DFT results

r2SCAN meta-GGA predicts that CeMg2Si2-type BaPd₂As₂ has a states at the Fermi level of 0.25 per eV per atom. r²SCAN+U predicts that m = 8 monophosphate tungsten bronze W₄O₁₀(PO₄) has a states at the Fermi level of 0.064 per eV per atom. r2SCAN meta-GGA gives cobalt diphosphide (Pnnm, No. 58) a states at the Fermi level of 0.28 per eV per atom. r2SCAN meta-GGA predicts that FeRh₂Pt (I4̄m2, No. 119) has a states at the Fermi level of 0.94 per eV per atom.